diamond-cubic Ge, Mn_i, minimum-energy configuration at every charge state; DD-r²SCAN; E(+2/+1) - E_VBM 0.35 eV; linear pressure coefficient of ε(+2/+1) − E_VBM -25 meV/GPa; pressure coefficient of the depth of the (+2/+1) charge transition level below the conduction band edge 73 meV/GPa
Se on W's site in free-standing monolayer WSSe (Janus 2H); dielectric-dependent range-separated hybrid r²SCAN (remark: an unsure charge correction; such values missed their lab check); E(-1/-2) - E_VBM 2.85 eV; E_CBM - E(-1/-2) -0.08 eV; position of the -1/-2 defect transition level relative to E_vac -3.27 eV
sinoite (N2OSi2), Co_Si; hybrid DFT (HSE06) (remark: less sure for a partly filled d or f shell; the host's gap may be too narrow; this method missed its lab check); E(+1/0) - E_VBM 0.13 eV; E_CBM - E(+1/0) 6.46 eV; E(0/-1) - E_VBM 1.31 eV; E_CBM - E(0/-1) 5.29 eV; E(-1/-2) - E_VBM 3.53 eV; E_CBM - E(-1/-2) 3.06 eV
cubic O3SrTi in Pm-3m, Cl_O; HSE06 + a hydrogenic model with r²SCAN's band mass (remark: the host's gap is unsure; this method missed its lab check); E(+1/0) - E_VBM 3.33 eV; E_CBM - E(+1/0) 0.00 eV
wurtzite GaN, Sb_Ga; G0W0@r²SCAN + r²SCAN relaxation energies (remark: the host's gap may be too narrow; not converged with the cell's size; not checked against measurements); E(+2/+1) - E_VBM 2.68 eV; E(+1/0) - E_VBM 2.81 eV
zincite (OZn), V_Zn-H_i associate, minimum-energy configuration at every charge state; hybrid DFT (HSE06) (remark: not checked against measurements); E(0/-1) - E_VBM 0.70 eV; linear pressure coefficient of ε(0/-1) − E_VBM -14 meV/GPa; pressure coefficient of the depth of the (0/-1) charge transition level below the conduction band edge 31 meV/GPa
intralayer interstitial H in free-standing monolayer MoS2 (2H phase); hybrid DFT (HSE06) (remark: the same atoms are lower as another defect; such values missed their lab check); E(+1/0) - E_VBM 1.48 eV; E_CBM - E(+1/0) 0.74 eV; position of the +1/0 defect transition level relative to E_vac -4.90 eV
monoclinic HfO2 in P21/c, C_i, minimum-energy configuration at every charge state; DD-r²SCAN (remark: not checked against measurements); E(+4/+2) - E_VBM 2.68 eV; linear pressure coefficient of ε(+4/+2) − E_VBM 17 meV/GPa; pressure coefficient of the depth of the (+4/+2) charge transition level below the conduction band edge -9 meV/GPa
β-N4Si3 in P63/m, O_i, net magnetization 1 μB (q = +1), 0 μB (q = 0), metastable geometry for q = 0; DD-r²SCAN; E(+1/0) - E_VBM 1.33 eV; E_CBM - E(+1/0) 5.62 eV
wurtzite AlN in P63mc, interstitial Ru; r²SCAN with HSE06 band edges (remark: a lower state may be missing; less sure for a partly filled d or f shell; the host's gap may be too narrow); E(+1/0) - E_VBM 3.78 eV; E_CBM - E(+1/0) 1.81 eV; E(0/-1) - E_VBM 4.24 eV; E_CBM - E(0/-1) 1.36 eV
CuAu-I ordered InGaAs2 in P-4m2, As on In's site, an ordered alloy, in its lowest form at each charge; hybrid DFT (HSE06) (remark: not checked against measurements); E(+2/+1) - E_VBM 0.39 eV; linear pressure coefficient of ε(+2/+1) − E_VBM 6 meV/GPa; pressure coefficient of the depth of the (+2/+1) charge transition level below the conduction band edge 98 meV/GPa
O6Pb2TiZr in R3m, Sb_Pb, 3a site, CN = 9 (O), d_avg = 2.77 Å; r²SCAN with HSE06 band edges (remark: the host's gap is unsure; this method missed its lab check); E(+3/+1) - E_VBM 0.65 eV; E_CBM - E(+3/+1) 3.23 eV